[r2SCAN+D3(BJ)] C7H4Cl2O (P21), -3% biaxial strain in the (001) plane (remark: doubtful): hole effective mass m_h* harmonically averaged over directions = 2.284 mₑ
[MS0] C22H12S4 (P-1), at 1 gigapascals (remark: doubtful): hole effective mass m_h* harmonically averaged over directions = 3.637 mₑ
[r2SCAN meta-GGA] Sr2NF (Fd-3m) (remark: doubtful): hole effective mass m_h* harmonically averaged over directions = 5.213 mₑ
[OFR2] GaAl7Sb2As6 (Pm): hole effective mass m_h* harmonically averaged over directions = 0.231 mₑ
[TASK] Cs2N3I (P4/mbm), using the Cs2N3Br cell parameters (remark: doubtful): hole effective mass m_h* harmonically averaged over directions = 1.992 mₑ
[DFT (PBEsol)] Cd2Zn4S5Te (P3), (0001) plane strained biaxially by -4.5%, remaining dimensions unchanged: hole effective mass m_h* harmonically averaged over directions = 0.364 mₑ, E_strained − E_unstrained = 50.47 meV atom⁻¹, direction-averaged in-plane stress σ_ip (positive for tension) = -8.412 GPa
[r2SCAN meta-GGA] RbCrS2O8 (P-3), using the KCrS2O8 cell parameters (remark: doubtful): hole effective mass m_h* harmonically averaged over directions = 7.436 mₑ
[BEEF-vdW] BiTlSeTe (P-6m2): hole effective mass m_h* harmonically averaged over directions = 0.264 mₑ, G_VRH = 14.78 GPa, E_Hill = 37.98 GPa, elastic tensor component C11 = 50.11 GPa, elastic tensor component C12 = 21.00 GPa
[HSE06 hybrid DFT] NaLiWO4 (I-4) (remark: doubtful): hole effective mass m_h* harmonically averaged over directions = 6.641 mₑ
[DFT (PBEsol)] MgMnSe2 (P-4m2): hole effective mass m_h* harmonically averaged over directions = 0.348 mₑ, G_VRH = 13.68 GPa, E_Hill = 37.75 GPa, elastic tensor component C11 = 76.13 GPa, elastic tensor component C12 = 35.74 GPa, elastic tensor component C13 = 46.48 GPa
[r2SCAN+D3(BJ)] C2H8CdI2N4O2 (P21/c) (remark: doubtful): hole effective mass m_h* harmonically averaged over directions = 2.276 mₑ
[TASK] ordered Hf0.75Zr0.25O2 (Cc): hole effective mass m_h* harmonically averaged over directions = 1.087 mₑ
[r2SCAN meta-GGA] Ag3PS4 (Pmn21), +2.25% shear strain between [001] and [010]: hole effective mass m_h* harmonically averaged over directions = 0.936 mₑ, E_strained − E_unstrained = 0.408 meV atom⁻¹, shear stress component = 0.262 GPa
[N12] ordered AlAs0.75Sb0.25 (R3m), +2% [0001] uniaxial strain, lateral dimensions fixed: hole effective mass m_h* harmonically averaged over directions = 0.250 mₑ, E_strained − E_unstrained = 3.628 meV atom⁻¹, uniaxial tensile stress (negative in compression) = 2.650 GPa
[DFT (PBEsol)] SrAlGeH (P3m1), (10-10) plane strained biaxially by +2%, remaining dimensions unchanged: hole effective mass m_h* harmonically averaged over directions = 1.075 mₑ, E_strained − E_unstrained = 5.360 meV atom⁻¹, direction-averaged in-plane stress σ_ip (positive for tension) = 2.266 GPa
[r2SCAN+D3(BJ)] C2H6N4Se2 (P21/c), +1.5% biaxial strain in the (001) plane: hole effective mass m_h* harmonically averaged over directions = 1.365 mₑ
[DFT (PBEsol)] HgAt2 (I-42d): hole effective mass m_h* harmonically averaged over directions = 0.268 mₑ, G_VRH = 5.35 GPa, E_Hill = 13.72 GPa, elastic tensor component C11 = 14.30 GPa, elastic tensor component C12 = 7.87 GPa
[r2SCAN meta-GGA] RaSb2O6 (P-31m) (remark: doubtful): hole effective mass m_h* harmonically averaged over directions = 1.942 mₑ
[DFT (PBEsol)] ZrPtPb (F-43m): hole effective mass m_h* harmonically averaged over directions = 0.341 mₑ, G_VRH = 57.88 GPa, E_Hill = 152.1 GPa, elastic tensor component C11 = 203.7 GPa, elastic tensor component C12 = 101.9 GPa, elastic tensor component C44 = 63.03 GPa
[DFT (PBEsol)] SiN2 (Pa-3), under biaxial strain of +1.2% in the (001) plane (remark: doubtful): hole effective mass m_h* harmonically averaged over directions = 0.719 mₑ
[r2SCAN meta-GGA] KTlAu2I4 (I222) (remark: doubtful: two programs disagree under PBEsol): hole effective mass m_h* harmonically averaged over directions = 1.904 mₑ
[HLE16] C10H24As2O4 (C2/m): hole effective mass m_h* harmonically averaged over directions = 1.859 mₑ
[DFT (PBEsol)] MgCN2 (R-3m), -3% [0001] uniaxial strain, lateral dimensions fixed: hole effective mass m_h* harmonically averaged over directions = 1.139 mₑ, E_strained − E_unstrained = 11.93 meV atom⁻¹, uniaxial tensile stress (negative in compression) = -11.91 GPa
[r2SCAN+D3(BJ)] ordered In0.875Ga0.125Se0.5S0.5 (P3m1), +0.75% axial strain in the [0001] direction: hole effective mass m_h* harmonically averaged over directions = 0.354 mₑ, E_strained − E_unstrained = 0.104 meV atom⁻¹, uniaxial tensile stress (negative in compression) = 0.237 GPa